Within r²SCAN+rVV10, ZnMnLi₂P₂ (space group P4/nmm) is found to have a density of 3.38 g/cm³, an energy above competing phases of 31 meV/atom and a cohesive energy of 3.25 eV/atom.

Within DFT-r2SCAN, Ir₂CaP₂ (space group P3₂21) is found to have a density of 9.06 g/cm³, an energy above competing phases of -28 meV/atom and a cohesive energy of 5.65 eV/atom.

U₄K₃O₁₃ (space group Cmcm) was studied in r²SCAN+U, where its density equals 6.97 g/cm³ and its energy above competing phases equals 124 meV/atom.

TiCrCs₂Cl₆ (space group P2/c) was studied in r²SCAN+U, where its density equals 3.32 g/cm³ and its energy above competing phases equals 2 meV/atom.

Within r²SCAN+U, FeCoF₆ (space group P2/c) is found to have a density of 3.84 g/cm³ and an energy above competing phases of 2 meV/atom.

In the lab, PtBiTe (maslovite, Pa-3) shows a density of 11.81 g/cm³. Within DFT-r2SCAN, PtBiTe (space group P2₁3) is found to have a density of 11.62 g/cm³, an energy above competing phases of -9 meV/atom, a cohesive energy of 3.78 eV/atom and a states at Fermi level of 0.47 per eV per atom.

Within DFT-r2SCAN, IrLi₄O₅ (space group I4/m) is found to have a density of 5.78 g/cm³ and a cohesive energy of 4.40 eV/atom.

Lu2FeAlO6 (space group P21/c) was studied in DFT-r2SCAN, where its density equals 8.40 g/cm³, its energy above competing phases equals 21 meV/atom and its cohesive energy equals 6.57 eV/atom.